Computed values

[r2SCAN+rVV10] monoclinic TiInCuTe₃ in P2₁/m: imaginary dielectric function ε2 (interband only) at 0.5 eV = 13, imaginary dielectric function ε2 (interband only) at 0.75 eV = 16, imaginary dielectric function ε2 (interband only) at 1 eV = 12, imaginary dielectric function ε2 (interband only) at 1.25 eV = 14, imaginary dielectric function ε2 (interband only) at 1.5 eV = 18, imaginary dielectric function ε2 (interband only) at 2 eV = 20
[DFT (r2SCAN)] rutile TaO₂: imaginary dielectric function ε2 (interband only) at 0.5 eV = 2.3, imaginary dielectric function ε2 (interband only) at 0.75 eV = 0.64, imaginary dielectric function ε2 (interband only) at 1 eV = 0.68, imaginary dielectric function ε2 (interband only) at 1.25 eV = 0.77, imaginary dielectric function ε2 (interband only) at 1.5 eV = 1.1, imaginary dielectric function ε2 (interband only) at 2 eV = 1.1
[DFT (r2SCAN)] monoclinic Sc₄AsP₂Se in P2/m: imaginary dielectric function ε2 (interband only) at 3 eV = 11, imaginary dielectric function ε2 (interband only) at 5 eV = 9.6
[DFT (r2SCAN)] Nb4GeC2 in Cmcm: imaginary dielectric function ε2 (interband only) at 0.5 eV = 83, imaginary dielectric function ε2 (interband only) at 0.75 eV = 59, imaginary dielectric function ε2 (interband only) at 1 eV = 40, imaginary dielectric function ε2 (interband only) at 1.25 eV = 30, imaginary dielectric function ε2 (interband only) at 1.5 eV = 31, imaginary dielectric function ε2 (interband only) at 2 eV = 25
[DFT (r2SCAN)] tetragonal SnNb₅B₂ in I4/mcm: imaginary dielectric function ε2 (interband only) at 0.5 eV = 50, imaginary dielectric function ε2 (interband only) at 0.75 eV = 48, imaginary dielectric function ε2 (interband only) at 1 eV = 38, imaginary dielectric function ε2 (interband only) at 1.25 eV = 32, imaginary dielectric function ε2 (interband only) at 1.5 eV = 31, imaginary dielectric function ε2 (interband only) at 2 eV = 22
[DFT (r2SCAN)] monoclinic Ga₂Pd₄LaCa₂ in C2/m: imaginary dielectric function ε2 (interband only) at 3 eV = 8.0, imaginary dielectric function ε2 (interband only) at 5 eV = 5.3
[DFT (r2SCAN)] cubic AuCu₄Ho in F4̄3m: imaginary dielectric function ε2 (interband only) at 0.5 eV = 165, imaginary dielectric function ε2 (interband only) at 0.75 eV = 54, imaginary dielectric function ε2 (interband only) at 1 eV = 20, imaginary dielectric function ε2 (interband only) at 1.25 eV = 7.6, imaginary dielectric function ε2 (interband only) at 1.5 eV = 7.4, imaginary dielectric function ε2 (interband only) at 2 eV = 12
[DFT (r2SCAN)] tetragonal In₃Pt₄MgBa₂ in P4̄m2: imaginary dielectric function ε2 (interband only) at 0.5 eV = 64, imaginary dielectric function ε2 (interband only) at 0.75 eV = 39, imaginary dielectric function ε2 (interband only) at 1 eV = 29, imaginary dielectric function ε2 (interband only) at 1.25 eV = 29, imaginary dielectric function ε2 (interband only) at 1.5 eV = 20, imaginary dielectric function ε2 (interband only) at 2 eV = 12
[DFT (r2SCAN)] Y3Ga12Al in P4/mmm: imaginary dielectric function ε2 (interband only) at 3 eV = 13, imaginary dielectric function ε2 (interband only) at 5 eV = 5.0
[DFT (r2SCAN)] D019 MoCo3 in P63/mmc: imaginary dielectric function ε2 (interband only) at 3 eV = 29, imaginary dielectric function ε2 (interband only) at 5 eV = 8.7
[DFT (r2SCAN)] triclinic NiCoZr₂ in P1̄: imaginary dielectric function ε2 (interband only) at 0.5 eV = 64, imaginary dielectric function ε2 (interband only) at 0.75 eV = 46, imaginary dielectric function ε2 (interband only) at 1 eV = 41, imaginary dielectric function ε2 (interband only) at 1.25 eV = 37, imaginary dielectric function ε2 (interband only) at 1.5 eV = 32, imaginary dielectric function ε2 (interband only) at 2 eV = 23
[DFT (r2SCAN)] hexagonal SnGa₂ in P6₃/mmc: imaginary dielectric function ε2 (interband only) at 0.5 eV = 224, imaginary dielectric function ε2 (interband only) at 0.75 eV = 136, imaginary dielectric function ε2 (interband only) at 1 eV = 94, imaginary dielectric function ε2 (interband only) at 1.25 eV = 63, imaginary dielectric function ε2 (interband only) at 1.5 eV = 40, imaginary dielectric function ε2 (interband only) at 2 eV = 15
[DFT (r2SCAN)] orthorhombic AuZr₂B₂ in Cmmm: imaginary dielectric function ε2 (interband only) at 0.5 eV = 29, imaginary dielectric function ε2 (interband only) at 0.75 eV = 25, imaginary dielectric function ε2 (interband only) at 1 eV = 22, imaginary dielectric function ε2 (interband only) at 1.25 eV = 17, imaginary dielectric function ε2 (interband only) at 1.5 eV = 13, imaginary dielectric function ε2 (interband only) at 2 eV = 11
[DFT (r2SCAN)] YPt5Sn2 in Immm: imaginary dielectric function ε2 (interband only) at 0.5 eV = 52, imaginary dielectric function ε2 (interband only) at 0.75 eV = 45, imaginary dielectric function ε2 (interband only) at 1 eV = 31, imaginary dielectric function ε2 (interband only) at 1.25 eV = 25, imaginary dielectric function ε2 (interband only) at 1.5 eV = 20, imaginary dielectric function ε2 (interband only) at 2 eV = 18
[DFT (r2SCAN)] Y5TeS4 in C2/m: imaginary dielectric function ε2 (interband only) at 3 eV = 2.0, imaginary dielectric function ε2 (interband only) at 5 eV = 4.5
[DFT (r2SCAN)] orthorhombic ZnSc₃ in Immm: imaginary dielectric function ε2 (interband only) at 3 eV = 11, imaginary dielectric function ε2 (interband only) at 5 eV = 4.5
[DFT (r2SCAN)] La2RhCuAu in P21/m: imaginary dielectric function ε2 (interband only) at 3 eV = 14, imaginary dielectric function ε2 (interband only) at 5 eV = 7.6
[DFT (r2SCAN)] hexagonal Sr₃Ge₅ in P6̄2m: imaginary dielectric function ε2 (interband only) at 0.5 eV = 8.2, imaginary dielectric function ε2 (interband only) at 0.75 eV = 15, imaginary dielectric function ε2 (interband only) at 1 eV = 12, imaginary dielectric function ε2 (interband only) at 1.25 eV = 9.2, imaginary dielectric function ε2 (interband only) at 1.5 eV = 9.2, imaginary dielectric function ε2 (interband only) at 2 eV = 20
[r2SCAN+rVV10] monoclinic BiLa₆P₂Te₃ in C2/m: imaginary dielectric function ε2 (interband only) at 3 eV = 7.7, imaginary dielectric function ε2 (interband only) at 5 eV = 8.8
[DFT (r2SCAN)] orthorhombic Rh₅CaAs₂ in Immm: imaginary dielectric function ε2 (interband only) at 0.5 eV = 61, imaginary dielectric function ε2 (interband only) at 0.75 eV = 50, imaginary dielectric function ε2 (interband only) at 1 eV = 44, imaginary dielectric function ε2 (interband only) at 1.25 eV = 31, imaginary dielectric function ε2 (interband only) at 1.5 eV = 29, imaginary dielectric function ε2 (interband only) at 2 eV = 20
[DFT (r2SCAN)] cubic Ag₇Te in Fm3̄m: imaginary dielectric function ε2 (interband only) at 3 eV = 7.0, imaginary dielectric function ε2 (interband only) at 5 eV = 3.6
[DFT (r2SCAN)] tetragonal Zn₉Ir₂La in I4₁/amd: imaginary dielectric function ε2 (interband only) at 3 eV = 12, imaginary dielectric function ε2 (interband only) at 5 eV = 6.4
[r2SCAN+rVV10] tetragonal Ni₅AsSe₂ in I4/mmm: imaginary dielectric function ε2 (interband only) at 3 eV = 5.4, imaginary dielectric function ε2 (interband only) at 5 eV = 8.6
[DFT (r2SCAN)] NiZnGa in Pmmm: imaginary dielectric function ε2 (interband only) at 0.5 eV = 26, imaginary dielectric function ε2 (interband only) at 0.75 eV = 17, imaginary dielectric function ε2 (interband only) at 1 eV = 17, imaginary dielectric function ε2 (interband only) at 1.25 eV = 11, imaginary dielectric function ε2 (interband only) at 1.5 eV = 9.6, imaginary dielectric function ε2 (interband only) at 2 eV = 8.1